PET-OMat-S (machine-learned potential) predicts that triclinic NaIBr3 (P-1) (remark: without LO-TO splitting) has a maximum zone-center phonon frequency (no LO-TO splitting) of 200 cm-1.
DFT (PBEsol) predicts that cubic V2MoFe (Fm-3m) has a lowest optical phonon frequency at Γ (imaginary shown as negative) of 228.8 cm-1.